First-principles data

1. (11-20) Co1 Ni4 Pt2 surface in R3m, no. 160, slab thickness = 5.2 Å: r2SCAN+rVV10 work function Φ 4.72 eV